First-principles data

When rhombohedral ZrNbC₂ [R-3m] is calculated with DFT-PBE, the cell volume per atom is 12.0 Å³/atom.

When smithsonite (zinc(II) carbonate) is calculated with PBE0@PBE, the calculated bandgap is 6.66 eV.